DFT results

Formula  System  Method  Result
zinc blende AlN with Ca on 8.33% of the cation sites and Sn on 8.33% of the cation sites  stress-free, one quasi-random Al40Ca4Sn4N48 cell  r2SCAN+rVV10  volume per cation site 22.46 Å³
wurtzite-type GaN with lithium substituted on 12.5% and silicon on 25% of the cation sites  zero stress, single Ga30Si12Li6N48 SQS, homogeneous polarization switching via the nonpolar h-BN-like phase  r2SCAN+rVV10  volume per cation site (at the transition state) 20.78 Å³; c/a ratio (at the transition state) 1.349; calculated band gap (at the transition state) 1.96 eV
Ba-substituted polar orthorhombic HfO2 with Ba on 6.25% of cation sites and 3.12% of the O sites vacant to compensate it  (111) layer biaxially strained by -2%, one Hf30Ba2O62 quasirandom cell, no configurational averaging  r2SCAN+rVV10  volume per cation site 32.96 Å³; mean polar displacement of the anions from their fluorite sites 0.310 Å; mean in-plane stress (positive if tensile) -8.2 GPa
silicon- and tin-codoped HfO2, space group Pbcn (No. 60), cation-site fractions 6.25% Si and 6.25% Sn  zero external stress, random alloy modelled by one Hf28Si2Sn2O64 SQS  r2SCAN+rVV10  volume per cation site 35.20 Å³